Compound; Space group; System; Theory; Result
CaMgSb; I4/mmm; -; GGA-PBEsol; volume per atom 26.1 Å³/atom
β-platinum dioxide; -; uniaxially strained by -4.5% along [001]; GGA-PBEsol; volume per atom 10.5 Å³/atom
monoclinic Cu₂CdSnSeSTe₂; No. 8; -; GGA-PBEsol; volume per atom 25.7 Å³/atom
tetragonal LaRh₂B₂N; No. 139; -; GGA-PBEsol; B_0 217 GPa